DFT results

* C at the Σ7 (321) symmetric tilt boundary with a [-111] tilt axis in bcc molybdenum, interstitial, 1.08 solute atoms per nm²: r2SCAN + Landauer transport (remark: this method missed its lab check on pure metals' clean boundaries; may not be converged) RA_doped − RA_clean 0 fΩ m², resistance–area product (RA) 0.766 fΩ m², mean electron reflection probability 47.7 %, Landauer conductance divided by cross-sectional area 0.6228 ×10¹⁵ S/m²
* hcp Ru (11-22)[1-100] symmetrical tilt grain boundary containing Mn, substituting for Ru, 4.23 solute atoms per nm²: PBEsol + Landauer transport (remark: the same calculation in r2SCAN missed its lab check on pure metals' clean boundaries; the functionals differ widely on the added resistance; what a magnetic solute adds depends strongly on the functional; may not be converged) RA_doped − RA_clean 0.114 fΩ m², resistance–area product (RA) 0.507 fΩ m², mean electron reflection probability 45.9 %, Landauer conductance divided by cross-sectional area 0.9043 ×10¹⁵ S/m²
* substitutional W (Si site) at the (110) twin boundary of NiSi in the MnP structure, 1.47 solute atoms per nm²: PBEsol + Landauer transport (remark: the same calculation in r2SCAN missed its lab check on pure metals' clean boundaries; may not be converged) RA_doped − RA_clean 0.38 fΩ m², resistance–area product (RA) 1.53 fΩ m², mean electron reflection probability 48.5 %, Landauer conductance divided by cross-sectional area 0.3178 ×10¹⁵ S/m²
* Sc at the Σ5 (210)[001] symmetric tilt grain boundary in fcc Ir, substituting for Ir, 1.21 solute atoms per nm²: PBEsol + Landauer transport (remark: the same calculation in r2SCAN missed its lab check on pure metals' clean boundaries; may not be converged) RA_doped − RA_clean 0.063 fΩ m², resistance–area product (RA) 0.511 fΩ m², mean electron reflection probability 51.3 %, Landauer conductance divided by cross-sectional area 1.005 ×10¹⁵ S/m²
* titanium on the Al sublattice at the Σ3 (111)[1-10] symmetric tilt grain boundary in NiAl with the CsCl structure, 1.76 solute atoms per nm²: LAK + Landauer transport (remark: the same calculation in r2SCAN missed its lab check on pure metals' clean boundaries; may not be converged) RA_doped − RA_clean 0.111 fΩ m², resistance–area product (RA) 0.829 fΩ m², mean electron reflection probability 47.2 %, Landauer conductance divided by cross-sectional area 0.5696 ×10¹⁵ S/m²
* RuAl (CsCl prototype) with Al replaced by Ni at the Σ5 [001](310) STGB, 1.18 solute atoms per nm²: LDA + Landauer transport (remark: the same calculation in r2SCAN missed its lab check on pure metals' clean boundaries; what a magnetic solute adds depends strongly on the functional; the functionals differ on the solute's moment; may not be converged; its magnetic state is unsure) RA_doped − RA_clean 0.030 fΩ m², resistance–area product (RA) 2.25 fΩ m², mean electron reflection probability 74.7 %, Landauer conductance divided by cross-sectional area 0.3320 ×10¹⁵ S/m²
* Ag at the Σ19 (331)[1-10] symmetric tilt grain boundary in fcc Cu, substituting for Cu, 0.9 solute atoms per nm²: PBEsol + Landauer transport (remark: the same calculation in r2SCAN missed its lab check on pure metals' clean boundaries; may not be converged) RA_doped − RA_clean 0.014 fΩ m², resistance–area product (RA) 0.266 fΩ m², mean electron reflection probability 23.5 %, Landauer conductance divided by cross-sectional area 0.8850 ×10¹⁵ S/m²
* O at the Σ9 (221)[1-10] symmetric tilt grain boundary in fcc Rh, interstitial, 1.15 solute atoms per nm²: PBEsol + Landauer transport (remark: the same calculation in r2SCAN missed its lab check on pure metals' clean boundaries; may not be converged) RA_doped − RA_clean 0.028 fΩ m², resistance–area product (RA) 0.436 fΩ m², mean electron reflection probability 49.5 %, Landauer conductance divided by cross-sectional area 1.135 ×10¹⁵ S/m²
* interstitial H at the Σ11 (113)[1-10] symmetric tilt grain boundary in L12 Al3Sc, 1.81 solute atoms per nm²: PBEsol + Landauer transport (remark: the same calculation in r2SCAN missed its lab check on pure metals' clean boundaries; may not be converged) RA_doped − RA_clean -0.4 fΩ m², resistance–area product (RA) 1.32 fΩ m², mean electron reflection probability 43.1 %, Landauer conductance divided by cross-sectional area 0.3274 ×10¹⁵ S/m²
* Ru substituting for Co at the Σ11 (113)[1-10] symmetric tilt grain boundary in fluorite CoSi2, 1.07 solute atoms per nm²: PBEsol + Landauer transport (remark: the same calculation in r2SCAN missed its lab check on pure metals' clean boundaries; may not be converged) RA_doped − RA_clean -0.19 fΩ m², resistance–area product (RA) 1.68 fΩ m², mean electron reflection probability 57.7 %, Landauer conductance divided by cross-sectional area 0.3433 ×10¹⁵ S/m²
* F at the Σ5 (310)[001] symmetric tilt grain boundary in bcc W, interstitial, 1.26 solute atoms per nm²: r2SCAN + Landauer transport (remark: this method missed its lab check on pure metals' clean boundaries; may not be converged) RA_doped − RA_clean 0.080 fΩ m², resistance–area product (RA) 1.21 fΩ m², mean electron reflection probability 51.3 %, Landauer conductance divided by cross-sectional area 0.4239 ×10¹⁵ S/m²